Simulation summary

We ran WC on Mn2Ti (Fd-3m, no. 227) (parallel spins) and found that its magnetization M is 0.28 μ_B/atom. We ran SevenNet-0 (machine-learned potential) on RuGe4 (P3121, no. 152) and found that its incompressibility is 93 GPa.